Calculated properties

When H2* → 2 H* on O-precovered Mo(321) (10.8 O/nm²) (A = 1.11 nm²) is calculated with harmonic transition-state theory on RPBE//rev-vdW-DF2 (remark: may be too fast, as any rise to the separated fragments isn't counted), the log10 of the backward rate constant in s⁻¹ (300 °C, per site at unit coverages) is 3.0.
We ran harmonic transition-state theory on rev-vdW-DF2 on *SiHBr → *SiH + *Br on TaSi2(10-12) (Si-terminated) (remark: this method missed its lab check on barriers) and found that its log10 of the backward rate constant in s⁻¹ (300 °C, per site at unit coverages) is 4.5.
We ran harmonic transition-state theory on rev-vdW-DF2 on the reaction WOI2* → WI2* + O* on W(110) (remark: this method missed its lab check on barriers; a bond is so stretched that an adsorbate may be little more than its pieces; further bonds break past the saddle) and found that its log10 of the backward rate constant in s⁻¹ (300 °C, per site at unit coverages) is -0.3.
When the reaction Ti(CH3)2* → Ti(CH3)* + CH3* on Si-terminated C49-TiSi2(021) (axes a < c < b) is calculated with harmonic transition-state theory on r²SCAN+rVV10//rev-vdW-DF2 (remark: the same calculation in rev-vdW-DF2 missed its lab check on barriers; the path may not begin at the reactant's pose; DFT didn't follow the whole path), the log10 of the backward rate constant in s⁻¹ (300 °C, per site at unit coverages) is 5.8.
When the reaction Si2Cl6* → 2 SiCl3* on Si-terminated NiSi2(111) is calculated with harmonic transition-state theory on RPBE//rev-vdW-DF2 (remark: a lower path, on which other bonds change too, may exist; only an estimate, as no saddle converged), the log10 of the backward rate constant in s⁻¹ (300 °C, per site at unit coverages) is -9.4 and the log10 of the reaction probability per collision from the gas (300 °C) is -21.7.
We ran harmonic transition-state theory on optB88-vdW//rev-vdW-DF2 on the reaction SiH3Br* → SiH3* + Br* on Si-terminated hexagonal MoSi2(10-11) (remark: the same calculation in rev-vdW-DF2 missed its lab check on barriers; the surface itself rearranges; the saddle is mainly another motion than the bond's breaking; further bonds break past the saddle) and found that its log10 of the backward rate constant in s⁻¹ (300 °C, per site at unit coverages) is 2.4.
When the elementary step CHCC* → CH* + C2* over the Si termination of CoSi2(111) covered by an additional 16.1 Si atoms per nm² (A = 1.12 nm²) is calculated with harmonic transition-state theory on r²SCAN+rVV10//rev-vdW-DF2 (remark: the same calculation in rev-vdW-DF2 missed its lab check on clean surfaces' barriers; the barrier may be too high, as the path starts above the reactants' lowest state; the surface itself rearranges; the products may have a lower form, or attract), the log10 of the backward rate constant in s⁻¹ (300 °C, per site at unit coverages) is 5.1.
When the reaction N2* → 2 N* on Al-terminated Al3Ti(110) is calculated with harmonic transition-state theory on RPBE//rev-vdW-DF2, the log10 of the backward rate constant in s⁻¹ (300 °C, per site at unit coverages) is -5.2 and the log10 of the reaction probability per collision from the gas (300 °C) is -7.6.
When *SiI3 → *SiI2 + *I on NbSi2(10-12) (Si-terminated) is calculated with harmonic transition-state theory on RPBE//rev-vdW-DF2 (remark: the surface itself rearranges), the log10 of the backward rate constant in s⁻¹ (300 °C, per site at unit coverages) is 7.1.
We ran harmonic transition-state theory on RPBE//rev-vdW-DF2 on the reaction hfac* → CF3C(O)CC(CF3)O* + H* on Al-terminated θ-CuAl2(001) (hfac: hexafluoroacetylacetonate) (remark: the saddle has no imaginary mode on a rigid slab; the surface itself rearranges; a much lower path may exist) and found that its log10 of the backward rate constant in s⁻¹ (300 °C, per site at unit coverages) is 1.7.
When the reaction CH3CH(CH3)O* + NH3* → CH3CH(CH3)OH* + NH2* on the N/Ti-terminated TiN(100) surface is calculated with harmonic transition-state theory on r²SCAN+rVV10//rev-vdW-DF2 (remark: the same calculation in rev-vdW-DF2 missed its lab check on barriers; the saddle has no imaginary mode on a rigid slab; a lower minimum than the products' lies just after the saddle), the log10 of the backward rate constant in s⁻¹ (300 °C, per site at unit coverages) is 13.1.
When the formation of CH2CC* and CH3* from CH3C(C)CH2* on the Mo/N-terminated (001) facet of β-phase Mo2N is calculated with harmonic transition-state theory on optB88-vdW//rev-vdW-DF2 (remark: the same calculation in rev-vdW-DF2 missed its lab check on barriers; the program warned about an electronic state), the log10 of the backward rate constant in s⁻¹ (300 °C, per site at unit coverages) is 4.2.
When CH3I(a) → CH3(a) + I(a) on the Cu(111) facet is calculated with harmonic transition-state theory on RPBE//rev-vdW-DF2, the log10 of the backward rate constant in s⁻¹ (300 °C, per site at unit coverages) is 0.5 and the log10 of the reaction probability per collision from the gas (300 °C) is -9.8.
We ran harmonic transition-state theory on RPBE//rev-vdW-DF2 on HF* + O* → OH* + F* on Rh(111) and found that its log10 of the backward rate constant in s⁻¹ (300 °C, per site at unit coverages) is 13.1.
We ran harmonic transition-state theory on r²SCAN+rVV10//rev-vdW-DF2 on the reaction Rh(C2H5)F5* → Rh(C2H4)F5* + H* on Al/Rh-terminated RhAl(110) (remark: the same calculation in rev-vdW-DF2 missed its lab check on barriers; only an estimate, as no saddle converged; a reactant or product has no intact minimum) and found that its log10 of the backward rate constant in s⁻¹ (300 °C, per site at unit coverages) is 3.9.
We ran harmonic transition-state theory on optB88-vdW//rev-vdW-DF2 on the reaction SiH3OC(CH3)(CHC(CH3)(O))* → acac* + SiH3* on Si-terminated MnP-type RhSi(011) (axes b < a < c) (acac: acetylacetonate) (remark: the same calculation in rev-vdW-DF2 missed its lab check on barriers; DFT didn't follow the whole path) and found that its log10 of the backward rate constant in s⁻¹ (300 °C, per site at unit coverages) is 2.7 and its log10 of the reaction probability per collision from the gas (300 °C) is 0.0.
We ran harmonic transition-state theory on RPBE//rev-vdW-DF2 on the reaction Hacac* → acac* + H* on Al/Co-terminated CoAl(110) (Hacac: acetylacetone (enol), acac: acetylacetonate) and found that its log10 of the backward rate constant in s⁻¹ (300 °C, per site at unit coverages) is 2.2 and its log10 of the reaction probability per collision from the gas (300 °C) is -11.0.
When the surface reaction NH3* + F* ⟶ NH2* + HF* on the Al/Ir-terminated IrAl(110) slab is calculated with harmonic transition-state theory on r²SCAN+rVV10//rev-vdW-DF2 (remark: the same calculation in rev-vdW-DF2 missed its lab check on barriers), the log10 of the backward rate constant in s⁻¹ (300 °C, per site at unit coverages) is 9.7.
When the reaction O2* → 2 O* on Ru(0001) precovered with 1.3 dmbd per nm² (1.59 nm² cell, dmbd: 2,3-dimethylbutadiene) is calculated with harmonic transition-state theory on r²SCAN+rVV10//rev-vdW-DF2 (remark: the same calculation in rev-vdW-DF2 missed its lab check on clean surfaces' barriers), the log10 of the backward rate constant in s⁻¹ (300 °C, per site at unit coverages) is -23.6.
We ran harmonic transition-state theory on RPBE//rev-vdW-DF2 on CHCCH(ads) → CHC(ads) + CH(ads) on PtSi(011) with Si termination, axes b < a < c (remark: the surface itself rearranges) and found that its log10 of the backward rate constant in s⁻¹ (300 °C, per site at unit coverages) is 1.5.
When scission of surface-bound SiH3SiH2SiH2 into surface-bound SiH3SiH2 and SiH2 on the Co/Si termination of CoSi(100) is calculated with harmonic transition-state theory on rev-vdW-DF2 (remark: this method missed its lab check on barriers; only an estimate, as no saddle converged), the log10 of the backward rate constant in s⁻¹ (300 °C, per site at unit coverages) is 8.1.
We ran harmonic transition-state theory on RPBE//rev-vdW-DF2 on the reaction Si3H8* + F* → SiH3SiH2SiH2* + HF* on Si-terminated Mo5Si3(110) (remark: a bond is so stretched that an adsorbate may be little more than its pieces; only an estimate, as no saddle converged; a reactant or product has no intact minimum) and found that its log10 of the backward rate constant in s⁻¹ (300 °C, per site at unit coverages) is 11.1.
When the reaction Ni(Cp)* → Ni* + (Cp)* on Al/Ni-terminated NiAl(110) precovered with 12.8 Al per nm² (A = 0.94 nm²) is calculated with harmonic transition-state theory on RPBE//rev-vdW-DF2 (remark: the surface itself rearranges; the barrier may be too high, as the path starts above the reactants' lowest state; the saddle is mainly another motion than the bond's breaking), the log10 of the backward rate constant in s⁻¹ (300 °C, per site at unit coverages) is 0.4.
We ran harmonic transition-state theory on RPBE//rev-vdW-DF2 on the reaction cyclo[CH2CH2CH2CH2CHCH]* → cyclo[CH2CH2CH2CHCHCH]* + H* on Al-terminated γ-TiAl(110) and found that its log10 of the backward rate constant in s⁻¹ (300 °C, per site at unit coverages) is 2.7 and its log10 of the reaction probability per collision from the gas (300 °C) is -16.5.